Computed values

With r2SCAN+rVV10, we obtain for one Sr atom on free-standing monolayer GaS with one S vacancy in the upper face (at the transition state for passing through) a deformation energy, E_def, of the 2D sheet of 5.13 eV.

Calculations on one Sc atom on free-standing monolayer 1H-WS2 with two neighbouring S vacancies in the upper face (at the transition state for passing through) with r2SCAN+rVV10 yield a deformation energy, E_def, of the 2D sheet of 6.33 eV.